Task: estimate the r²SCAN+SOC result for MgCdHg₃S₅ in No. 160 ((10-10)-plane biaxial strain: -3%).
Answer: theoretical band-gap energy 0.43 eV

Q: What does PET-OMat-S (machine-learned potential) give for Y₂Co₂SiGe in No. 74?
A: The isotropic aggregate VS is 2.926 km/s and the elastic-constant Debye temperature TD is 369.9 K.

Q: What does HSE06 give for MgAgF₄ in No. 14?
A: The softest optical mode frequency at q = 0 (negative if unstable) is -378.8 cm⁻¹.

Task: estimate the mBEEF result for HfTi₃C₂N₂ in No. 139.
Answer: ΔHf -1.40 eV per atom